## monoclinic ZrO2 in P21/c, C on O's site next to C on O's site, charge +1, spin 1/2, on the O site with 3 Zr at a mean 2.09 Å and the O site with 3 Zr at a mean 2.09 Å, about C1 symmetry, nucleus: Zr with 5 O at 2.09 to 2.20 Å and 2 C at 2.24 to 2.33 Å, 2.33 Å from the atom with the most spin
r2SCAN on HSE06 geometries results
remark: not checked against measurements
quadrupole coupling eQVzz/h of ⁹¹Zr: 33.0 MHz

## HfZrO4 in Pc, Al on Hf's site next to interstitial H, polar orthorhombic phase, Hf and Zr in alternate (001) planes, charge -1, spin 1/2, about C1 symmetry, nucleus: Zr with 7 O at 2.04 to 2.31 Å, 3.55 Å from the atom with the most spin
PBEsol on HSE06 geometries results
remark: not checked against measurements; this charge is never the stable one
quadrupole coupling eQVzz/h of ⁹¹Zr: 20.7 MHz